Task: estimate the HSE06 hybrid DFT result for ordered Sc0.5Al0.5N (space group #12) (-1% uniaxial deformation along [100]).
Answer: calculated smallest direct gap 2.888 eV

Q: What does r2SCAN+SOC give for NbIrCuAl (space group #216) (remark: doubtful: the gap is so narrow that the bands may be crossed or inverted)?
A: The calculated smallest direct gap is 0.980 eV.

Task: estimate the M06-SX result for In2AlGaB2As6 (space group P1) (on the lattice of In2AlGaB2P6).
Answer: calculated smallest direct gap 1.155 eV

Task: estimate the HSE06 hybrid DFT result for Mg2Zn2S3Te (space group #38) (-1.2% uniaxial deformation along [010]).
Answer: calculated smallest direct gap 2.014 eV, E(ε) − E(0) 0.726 meV atom⁻¹ and tension-positive uniaxial stress -0.827 GPa

Q: What does SCAN+rVV10 give for AgAuAl2Se4 (space group #82)?
A: The calculated smallest direct gap is 0.969 eV.

Q: What does HSE06+D3(BJ) give for BiSbTe2S (space group P2/m)?
A: The calculated smallest direct gap is 0.285 eV.

Q: What does HSEsol give for AuCu2SbS4 (space group #121) (+2% uniaxial deformation along [001]) (remark: doubtful)?
A: The calculated smallest direct gap is 0.486 eV.

Q: What does GGA-PBEsol give for Ga2AlNP2 (space group #44) (P = 4 GPa)?
A: The calculated smallest direct gap is 0.407 eV.

Task: estimate the SCAN+rVV10 result for MgSc2O4 (space group #160) (constrained to the MgGa2O4 lattice).
Answer: calculated smallest direct gap 4.676 eV

Task: estimate the HSE06 hybrid DFT result for ScIn3GaN5 (space group R3m).
Answer: calculated smallest direct gap 1.441 eV

Task: estimate the DSH result for ScGaAl2N4 (space group #25) (+4.5% (001) biaxial strain, out-of-plane dimension fixed).
Answer: calculated smallest direct gap 4.173 eV

Task: estimate the PBE0 result for KTlCu4Nb2S8 (space group #6).
Answer: calculated smallest direct gap 3.348 eV